Simulation summary

PBEsol on HSE06 geometries predicts that interstitial H (charge -1; 3.9 Å into the amorphous GeO2 from the interface; nearest its centre are H at 0.0 Å, H at 0.7 Å and O at 2.5 Å) in a stack of (001)Ge/GeO₂ structure (remark: atoms' shifts narrowly missed their lab check; one small model of the interface; a bond of the stack has broken) has a change in initial-state Ge 2p binding energy caused by the defect at one atom 3.7 Å from its centre of -0.11 eV.